crystal, space group, system, functional, remark, result
Mg2C3, C2/m, "Zn substituting for Mg, 1 in 24", HISS, -, calculated largest eigenvalue gap in the neighborhood of the Fermi level 2.680 eV; calculated electronic gap between occupied and empty levels 2.680 eV
MgCu2SiS2Se2, Fmm2, -, optPBE-vdW, -, heat of formation -0.68 eV/atom
Ru-Rh-Pd compound RuRh2Pd, P4/mmm, "(1 1 0) slab, 7.6 Å thick layer", LDA, -, D(E) averaged from about 0.2 eV below to about 0.2 eV above E_F 1.336 states/eV per atom
tungsten rhenium oxide W2ReO9, Cmmm, "point defect V_O^0 (site 2 of 4), periodic cell with 24 atoms", r²SCAN, -, average outward displacement of the defect's nearest neighbors 0.179 Å; maximum displacement of a host atom from its unrelaxed position 0.358 Å
Cs2KMoBr4Cl2, I4/mmm, -, LDA, -, average electron effective mass 1.71 m_e
Ca-Mg-Au-In compound CaMgAu4In2, R-3m, "(11-20) slab, 4.8 Å thick layer", GGA-PBEsol, -, calculated electronic band gap 0.00 eV
manganese zinc titanium oxide MnZnTi2O6, R3, "point defect Cd_Zn, 1 of 4 replaced", GGA-PBEsol, -, substitution energy 0.82 eV
Ruddlesden-Popper Sr2TiO4(0 0 1), I4/mmm, 6.3 Å thick layer, PBEsol+U, doubtful: it includes the strain energy of another functional's geometry, surface formation energy 0.74 J/m2
cubic perovskite BaRuO3, Pm-3m, -, optB88-vdW, doubtful: it includes the strain energy of another functional's geometry, heat of formation -2.16 eV/atom
indium gallium platinum oxide In6Ga2PtO8, Fm-3m, "point defect Tl_In, 1 of 12 replaced", GGA-PBEsol, -, substitution energy 1.28 eV
Ta-Ti-W-Co compound Ta3Ti3WCo5, Imm2, -, GGA-PBEsol, -, average distance from Ta to its 14 nearest neighbors 2.792 Å
lanthanum iron silicide LaFe2Si, R3m, "(11-20) slab, 5.9 Å thick layer", mBEEF, -, magnetic moment per atom 1.02 μ_B/atom